Calculated properties

1. amorphous SiO2 surface bearing 4.1 OH per square nanometre, etch step (*O)SiF3 + HF(g) + H2O(g) → *OH + H2O(g) + SiF4(g) (HF breaking the last Si-O back bond, with H2O as the proton's relay; once the site has reacted with 2 HF), four-coordinate silicon site, initial bond distances 1.57, 1.57 and 1.57 Å to fluorine and 1.59 Å to oxygen, 1.45 nm² cell: r2SCAN+rVV10 (remark: one patch of a glass that a learned potential made; one site of one small amorphous model; the surface is metastable, as it has a lower form) r(O–H) for the newly formed bond, product 0.96 Å